Calculated properties

1. monoclinic Sc₆C₃P in P2₁/m: r²SCAN mean Bader atomic volume of scandium 11.5 Å^3, mean Bader atomic volume of carbon 19.9 Å^3, mean Bader atomic volume of phosphorus 27.6 Å^3
2. Mg3MoO6 in R3: r²SCAN bulk modulus B0 150 GPa
3. Na2CoCl4 in Pnma: r2SCAN+U E_above_hull 6 meV atom⁻¹, crystal density 2.33 g/cc
4. rhombohedral Y₂Pd₁₅Ag₂ in R3̄m: r²SCAN principal component of the electric field gradient at the yttrium site 6.39 ×10²¹ V/m², quadrupole asymmetry parameter for yttrium 0.00, principal component of the electric field gradient at the silver site 5.70 ×10²¹ V/m², quadrupole asymmetry parameter for silver 0.00